* cubic ScAl intermetallic (Pm-3m, cubic): r2SCAN meta-GGA formation energy from the elements -0.48 eV per atom
* hexagonal hafnium iodide HfI3 (P6_3/mcm, hexagonal): RPBE//rev-vdW-DF2 (remark: not checked against measurements; has imaginary modes) formation energy from the elements (from solid Hf and I₂ gas) -0.86 eV per atom
* tetragonal platinum iodide Pt3I8 (P4_12_12, tetragonal): r2SCAN+rVV10//rev-vdW-DF2 (remark: not checked against measurements) formation energy from the elements (from solid Pt and I₂ gas) -0.47 eV per atom
* antifluorite Ir2P: r2SCAN+rVV10//rev-vdW-DF2 (remark: not checked against measurements) formation energy from the elements (from solid Ir and black phosphorus) -0.46 eV per atom
* monoclinic niobium oxide Nb12O29 (C2/m, monoclinic): rev-vdW-DF2 (remark: not checked against measurements; has imaginary modes; open d shells are described poorly without a U) formation energy from the elements -2.78 eV per atom
* monoclinic niobium phosphide NbP2 (C2/m, monoclinic): RPBE//rev-vdW-DF2 (remark: not checked against measurements) formation energy from the elements (from solid Nb and black phosphorus) -0.70 eV per atom
* orthorhombic palladium boride Pd2B (Pnnm, orthorhombic): rev-vdW-DF2 (remark: not checked against measurements; counts from a falsely ferromagnetic state of an element) formation energy from the elements -0.26 eV per atom
* cubic vanadium carbide VC (Fm-3m, cubic): r2SCAN meta-GGA (remark: run without spin, though r2SCAN would give the crystal moments) formation energy from the elements -0.58 eV per atom [experiment: formation enthalpy -100.83 kJ/mol (298 K)]
* rhombohedral vanadium fluoride VF3 (R-3c, rhombohedral): optB88-vdW//rev-vdW-DF2 (remark: not checked against measurements; open d shells are described poorly without a U) formation energy from the elements -3.07 eV per atom [experiment: formation enthalpy -1297 kJ/mol (298.15 K)]
* cubic nickel silicide Ni3Si (Pm-3m, cubic): r2SCAN meta-GGA formation energy from the elements -0.44 eV per atom [experiment: formation enthalpy -35.5 kcal/mol (β', cubic)]
* rutile-type VF2: rev-vdW-DF2 (remark: not checked against measurements; has imaginary modes; open d shells are described poorly without a U) formation energy from the elements -2.54 eV per atom
* CdCl2-type NiI2: optB88-vdW//rev-vdW-DF2 (remark: not checked against measurements; open d shells are described poorly without a U) formation energy from the elements (from solid Ni and I₂ gas) -0.45 eV per atom